* Si3Sn (#8): PBEsol D(E) averaged from about 0.2 eV below to about 0.2 eV above EF 0.431 states/eV per atom
* MoReSe4, freestanding sheet, +1% equibiaxial in-plane strain: WC D(E) averaged from about 0.2 eV below to about 0.2 eV above EF 0.439 states/eV per atom
* MnPTe3, freestanding sheet: PBEsol D(E) averaged from about 0.2 eV below to about 0.2 eV above EF 0.736 states/eV per atom, spin polarization near the Fermi level -48.35 %, largest single-site spin moment (m_max) 1.839 μ_B
* FeCoNi2 (#225): LDA D(E) averaged from about 0.2 eV below to about 0.2 eV above EF 1.774 states/eV per atom, mean carrier speed at the Fermi energy 1.865 10⁵ m/s, spin polarization near the Fermi level -73.92 %, largest single-site spin moment (m_max) 2.528 μ_B